Calculated properties

## H-Ge(100) surface (2×1, 1 H on each dimer atom), etch step (*Ge)2(*GeH)GeBr + H2O(g) → (*Ge)2GeBr(OH) + *GeH2 (H2O breaking the Ge-Ge dimer bond), 1.28 nm² supercell
HSE06-D3(BJ)//r2SCAN+rVV10 results
remark: its k-points omit Γ, so the gap may be too wide
theoretical gap of the thin slab with its surface states (before the step): 1.75 eV
highest occupied level of the slab (before the step, relative to vacuum): -5.41 eV
lowest unoccupied level of the slab (before the step, relative to vacuum): -3.66 eV
theoretical gap of the thin slab with its surface states (at the transition state): 1.67 eV
theoretical gap of the thin slab with its surface states (with the products adsorbed): 1.85 eV

## β-phase Si$_3$N$_4$ (0001) surface functionalized with NH$_2$ at 6.0 groups/nm² and NH at 6.0 groups/nm², etch step (*N)2ZrF2 + HF(g) → (*N)ZrF3 + *NH (HF breaking the Zr-N back bond; once the site has reacted with 1 HF; Zr in place of the reacting Si atom; the site also has a dative bond to *NH; the site also has a dative bond to *NH2), 1.50 nm² supercell
r2SCAN+rVV10 results
theoretical gap of the thin slab with its surface states (before the step): 3.81 eV
theoretical gap of the thin slab with its surface states (with the products adsorbed): 3.89 eV

## non-crystalline InGaZnO$_4$ bearing 6.9 surface OH groups per nm², reaction O-H* + Zr(NMe2)4 → O-Zr(NMe2)3* + HNMe2 (first ligand exchange), 1.16 nm² surface cell
HSE06-D3(BJ)//r2SCAN+rVV10 results
remark: one patch of a glass that a learned potential made
theoretical gap of the thin slab with its surface states (before the step): 3.00 eV
highest occupied level of the slab (before the step, relative to vacuum): -6.68 eV
lowest unoccupied level of the slab (before the step, relative to vacuum): -3.68 eV
theoretical gap of the thin slab with its surface states (after the step, with any gaseous product gone): 1.57 eV
highest occupied level of the slab (after the step, with any gaseous product gone, relative to vacuum): -5.38 eV
lowest unoccupied level of the slab (after the step, with any gaseous product gone, relative to vacuum): -3.81 eV

## α-cristobalite SiO$_2$(101) surface with 4.9 single silanol groups/nm², reaction La-O-H* + GaMe3 → La-O-GaMe2* + CH4 (next cycle's ligand exchange; following O-H* + LaCp3 → O-La(C5H5)2* + CpH and then O-La(C5H5)2* + H2O → O-La(C5H5)(OH)* + CpH and then O-La(C5H5)(OH)* + H2O → O-La(OH)2* + CpH; the grafted La is bonded to two O and two OH of the surface), 1.63 nm² surface cell
HSE06-D3(BJ)//r2SCAN+rVV10 results
remark: the starting surface has a lower form
theoretical gap of the thin slab with its surface states (before the step): 6.73 eV
highest occupied level of the slab (before the step, relative to vacuum): -7.96 eV
lowest unoccupied level of the slab (before the step, relative to vacuum): -1.23 eV
theoretical gap of the thin slab with its surface states (at the transition state): 5.37 eV
theoretical gap of the thin slab with its surface states (after the step, with any gaseous product gone): 5.65 eV
highest occupied level of the slab (after the step, with any gaseous product gone, relative to vacuum): -6.78 eV

## H-terminated 4H-SiC(000$\bar{1}$) (one H per surface C atom), etch step (*Si)CH3 → *SiH + CH2(g) (CH2 leaving; once the site has reacted with 2 H2), 0.98 nm² supercell
HSE06-D3(BJ)//r2SCAN+rVV10 results
remark: on the hexagonally stacked one of this polytype's two terraces
theoretical gap of the thin slab with its surface states (before the step): 3.47 eV
highest occupied level of the slab (before the step, relative to vacuum): -4.69 eV
lowest unoccupied level of the slab (before the step, relative to vacuum): -1.22 eV

## bare (110) surface of In$_{0.5}$Ga$_{0.5}$As, etch step *AsH + HCl(g) → Cl (on 1 In) + *AsH-H (HCl splitting its H-Cl bond; once the site has reacted with 1 HCl), 1.46 nm² supercell
HSE06-D3(BJ)//r2SCAN+rVV10 results
remark: its k-points omit Γ, so the gap may be too wide; the alloy is an ordered stand-in
theoretical gap of the thin slab with its surface states (before the step): 2.01 eV
highest occupied level of the slab (before the step, relative to vacuum): -5.77 eV
lowest unoccupied level of the slab (before the step, relative to vacuum): -3.77 eV
theoretical gap of the thin slab with its surface states (at the transition state): 2.01 eV
theoretical gap of the thin slab with its surface states (with the products adsorbed): 2.04 eV

## hydroxylated wurtzite ZnO(0001) slab with 5.6 bridging OH per square nanometre, etch step *Zn + *OH + HF(g) + NH3(g) → *Zn-F + H2O(g) + NH3(g) (HF turning OH into H2O, with NH3 as the proton's relay), 1.08 nm² supercell
HSE06-D3(BJ)//r2SCAN+rVV10 results
remark: the polar slab has an unscreened field; the saddle covers only a later part of the step
theoretical gap of the thin slab with its surface states (at the transition state): 2.89 eV

## hydroxylated monoclinic HfO2(001), with 7.6 bridging OH per nm², reaction O-H* + (O)2GaMe* → (O)3Ga* + CH4 (later ligand exchange; following O-H* + GaMe3 → O-GaMe2* + CH4 and then O-H* + O-GaMe2* → (O)2GaMe* + CH4; the grafted Ga is bonded to three O of the surface), 1.06 nm² cell
HSE06-D3(BJ)//r2SCAN+rVV10 results
remark: may be largely strain
theoretical gap of the thin slab with its surface states (after the step, with any gaseous product gone): 5.33 eV
highest occupied level of the slab (after the step, with any gaseous product gone, relative to vacuum): -7.55 eV
lowest unoccupied level of the slab (after the step, with any gaseous product gone, relative to vacuum): -2.22 eV

## bare (110) surface of GaP, etch step *PH2 + *PH → *P + PH3(g) (PH3 forming from PH2 and a neighbouring PH; once the site has reacted with 3 HF), 1.25 nm² supercell
HSE06-D3(BJ)//r2SCAN+rVV10 results
remark: its k-points omit Γ, so the gap may be too wide; the initial surface may have a lower form
theoretical gap of the thin slab with its surface states (before the step): 2.35 eV
highest occupied level of the slab (before the step, relative to vacuum): -6.26 eV
lowest unoccupied level of the slab (before the step, relative to vacuum): -3.92 eV

## hydrogen-passivated Si$_{0.5}$Ge$_{0.5}$(100)-2×1 surface with a single H bonded to every dimer atom, etch step (*Si)GeH3 + *Ge-H → *Si + *Ge + GeH4(g) (GeH4 leaving, with a neighbour's H; once the site has reacted with 2 H2), Ge site with initial Ge-H bond lengths of 1.53, 1.53 and 1.54 Å and Ge-Si of 2.40 Å, cleavage of the 2.40 Å bond, 1.22 nm² surface cell
HSE06-D3(BJ)//r2SCAN+rVV10 results
remark: its k-points omit Γ, so the gap may be too wide; one random arrangement of the alloy
theoretical gap of the thin slab with its surface states (before the step): 2.21 eV
highest occupied level of the slab (before the step, relative to vacuum): -5.31 eV
lowest unoccupied level of the slab (before the step, relative to vacuum): -3.11 eV
theoretical gap of the thin slab with its surface states (at the transition state): 0.91 eV

## hydroxylated monoclinic ZrO2(-111), with 2.3 terminal OH, 2.3 bridging OH and 2.3 H2O per nm², etch step HCl(g) → Cl (on 1 Zr) + H (on 1 O) (HCl splitting its H-Cl bond, starting over Zr and O), 1.33 nm² cell
HSE06-D3(BJ)//r2SCAN+rVV10 results
theoretical gap of the thin slab with its surface states (before the step): 5.58 eV
highest occupied level of the slab (before the step, relative to vacuum): -7.37 eV
lowest unoccupied level of the slab (before the step, relative to vacuum): -1.79 eV
theoretical gap of the thin slab with its surface states (with the products adsorbed): 5.51 eV

## TiO$_2$(101) (anatase, clean surface), etch step CF3I(g) → CF3 (on 1 O and 1 Ti) + I (on 1 Ti) (CF3I breaking its C-I bond), 1.16 nm² supercell
HSE06-D3(BJ)//r2SCAN+rVV10 results
theoretical gap of the thin slab with its surface states (before the step): 4.04 eV
highest occupied level of the slab (before the step, relative to vacuum): -8.58 eV
lowest unoccupied level of the slab (before the step, relative to vacuum): -4.54 eV
theoretical gap of the thin slab with its surface states (at the transition state): 2.06 eV
theoretical gap of the thin slab with its surface states (with the products adsorbed): 1.97 eV

## clean Si(001)-(2×1) surface, reaction Ge2H6(g) → Ge2H5* + H* (dissociative adsorption) at facing atoms of two dimer rows (bare Si and bare Si), 2.36 nm² surface cell
r2SCAN+rVV10 results
remark: a state with two lone dangling bonds may have a lower, spin-polarized form; its k-points omit Γ, so the gap may be too wide
theoretical gap of the thin slab with its surface states (with the products adsorbed): 0.60 eV

## amorphous Si$_2$N$_2$O with surface concentrations [NH$_2$] = 1.7 nm⁻², [OH] = 3.4 nm⁻² and [NH] = 3.4 nm⁻², etch step (*O)2Si(OH)2 + H2O(g) + H2O(g) → (*O)Si(OH)3 + *OH + H2O(g) (H2O breaking the Si-O back bond, with a second H2O as the proton's relay; once the site has reacted with 1 H2O), four-coordinate Si site, Si-O = 1.61/1.62/1.64/1.65 Å in the initial state, 1.65 Å bond dissociates, 1.18 nm² periodic cell
HSE06-D3(BJ)//r2SCAN+rVV10 results
remark: its edge-sharing tetrahedra may be unusually reactive; one patch of a glass that a learned potential made; one site of one small amorphous model; the reference surface relaxed to a lower form; the surface is metastable, as it has a lower form
theoretical gap of the thin slab with its surface states (after the step, with any gaseous product gone): 5.29 eV
highest occupied level of the slab (after the step, with any gaseous product gone, relative to vacuum): -6.41 eV
lowest unoccupied level of the slab (after the step, with any gaseous product gone, relative to vacuum): -1.11 eV

## clean AlN(10-10), reaction Si2H6(g) → SiH3* + SiH3* (dissociative adsorption; SiH3 goes to the N atom and SiH3 to the Al atom) at two top atoms that face each other across a trough (bare Al and bare N), 1.23 nm² cell
r2SCAN+rVV10 results
remark: its k-points omit Γ, so the gap may be too wide
theoretical gap of the thin slab with its surface states (before the step): 3.42 eV

## otherwise H-covered diamond(110), reaction C2H2(g) → C2H2* (addition to dangling bonds; one C atom bonds to the bare site) at a bare C atom, a neighbouring C is H-terminated, 1.07 nm² supercell
HSE06-D3(BJ)//r2SCAN+rVV10 results
remark: its k-points omit Γ, so the gap may be too wide
theoretical gap of the thin slab with its surface states (before the step): 3.05 eV
highest occupied level of the slab (before the step, relative to vacuum): -4.00 eV
lowest unoccupied level of the slab (before the step, relative to vacuum): -0.96 eV
theoretical gap of the thin slab with its surface states (at the transition state): 2.25 eV
theoretical gap of the thin slab with its surface states (with the products adsorbed): 2.64 eV

## −3.0% biaxially strained Si(001)-2×1 with H termination, neutral Ga atom on Si's site, 2.22 nm² surface cell
HSE06-D3(BJ)//r2SCAN+rVV10 results
remark: its k-points omit Γ, so the gap may be too wide
theoretical gap of the thin slab with its surface states (with Ga in the top atomic layer, without that site's H): 1.53 eV
highest occupied level of the slab (with Ga in the top atomic layer, without that site's H, relative to vacuum): -5.04 eV
lowest unoccupied level of the slab (with Ga in the top atomic layer, without that site's H, relative to vacuum): -3.52 eV

## hexagonal La$_2$O$_3$, clean (0001) surface, etch step SOCl2(g) → Cl (on 2 La) + SOCl (on 1 La and 1 O), with the surface's La-O formed (SOCl2 breaking its S-Cl bond), 1.20 nm² supercell
HSE06-D3(BJ)//r2SCAN+rVV10 results
theoretical gap of the thin slab with its surface states (before the step): 5.38 eV
highest occupied level of the slab (before the step, relative to vacuum): -6.45 eV
lowest unoccupied level of the slab (before the step, relative to vacuum): -1.07 eV
theoretical gap of the thin slab with its surface states (with the products adsorbed): 4.58 eV

## monolayer MoS2, with one top S in 16 missing, etch step XeF2(g) → F (held as an anion, near the surface but with no covalent bond to it) + F (on 3 Mo) + Xe (near the surface, with no covalent bond to it) (XeF2 breaking its Xe-F bond), 1.40 nm² cell
r2SCAN+rVV10 results
remark: its k-points omit Γ, so the gap may be too wide
theoretical gap of the thin slab with its surface states (before the step): 1.22 eV
theoretical gap of the thin slab with its surface states (with the products adsorbed): 0.20 eV